{"compound": "Ir₂TiGe", "space_group": "I4/mmm, no. 139", "method": "r²SCAN", "CIE 1976 lightness": 77, "CIELAB a*": 1, "b* value": -2, "chroma in the CIE L*a*b* colour space": 3}